- Y₄RhPd₃ [No. 25]: r2SCAN average Bader volume per Y atom 16.0 Å³, average Bader volume per Rh atom 28.2 Å³, average Bader volume per Pd atom 27.8 Å³